Computed values

HfO2 in the polar orthorhombic Pca2_1 phase, (011) film under 0% biaxial strain, lowest of the unconstrained polarization-reversal paths found, 32 f.u. reversed by HSE06 on r2SCAN+rVV10 geometries => calculated VBM–CBM gap (at the transition state) 6.2 eV